[r2SCAN] Y3LiAl2 in P4/mmm: average volume per atom = 24.3 Å³ per atom
[HSE06] LaGaOSe2 in Pca21: average volume per atom = 22.0 Å³ per atom